First-principles data

r²SCAN+rVV10 gives orthorhombic TcClF₃ (space group Cmm2) a theoretical density of 4.01 g/cm³, a formation energy with respect to competing phases of 23 meV atom⁻¹ and a crystal binding energy relative to isolated atoms of 4.15 eV/atom.
r2SCAN gives trigonal K₂ZrCl₃F₃ (space group P3̄) a theoretical density of 2.51 g/cm³, a formation energy with respect to competing phases of 35 meV atom⁻¹ and a crystal binding energy relative to isolated atoms of 4.51 eV/atom.
r2SCAN gives monoclinic V₂ZnSn₂ (space group C2/m) a theoretical density of 6.55 g/cm³, a formation energy with respect to competing phases of 220 meV atom⁻¹, a crystal binding energy relative to isolated atoms of 3.36 eV/atom and a total DOS at the Fermi energy of 0.63 per eV per atom.
r²SCAN+rVV10 predicts that tetragonal Cu₃AlP₂ (space group P4₂/mcm) has a theoretical density of 5.48 g/cm³, a formation energy with respect to competing phases of 117 meV atom⁻¹ and a crystal binding energy relative to isolated atoms of 4.06 eV/atom.
r2SCAN gives monoclinic SrCu₄O₃ (space group C2/m) a theoretical density of 5.32 g/cm³, a formation energy with respect to competing phases of 89 meV atom⁻¹ and a crystal binding energy relative to isolated atoms of 4.31 eV/atom.
r2SCAN predicts that cubic K₃TmSb₂ (space group Ia3̄) has a theoretical density of 3.75 g/cm³ and a formation energy with respect to competing phases of 43 meV atom⁻¹.
r²SCAN+rVV10 gives monoclinic ZrV₂S₅ (space group C2) a theoretical density of 3.81 g/cm³, a formation energy with respect to competing phases of 50 meV atom⁻¹ and a crystal binding energy relative to isolated atoms of 5.31 eV/atom.
r²SCAN+rVV10 predicts that rhombohedral Y₂GeS (space group R3̄m) has a theoretical density of 5.02 g/cm³, a formation energy with respect to competing phases of 37 meV atom⁻¹, a crystal binding energy relative to isolated atoms of 5.67 eV/atom and a total DOS at the Fermi energy of 0.18 per eV per atom.